First-principles data

At the DFT-HSE06 level, tetragonal FePb4 (P4/mcc) (using the FeSn4 cell parameters) (remark: doubtful) shows a polycrystalline shear modulus in the Voigt-Reuss-Hill approximation of 14.54 GPa, an E_Hill of 41.73 GPa, an elastic constant C11 of 210.0 GPa, an elastic constant C12 of 104.7 GPa, an elastic constant C13 of 67.50 GPa and an elastic constant C33 of 122.0 GPa.
According to vdW-DF-cx, Pt7Cu (Fm-3m) (at 5 GPa) has a DOS within ~0.2 eV of E_F of 1.199 states/eV per atom.
According to DFT-PBEsol, Cu2CrSnSe4 (I-42m) has a V/N of 23 Å3/atom.
According to BEEF-vdW, tetragonal Y2Ni4AlSi3 (P-4m2) ((001) biaxial strain, ε = +1.6%) (remark: doubtful) has a DOS within ~0.2 eV of E_F of 0.535 states/eV per atom.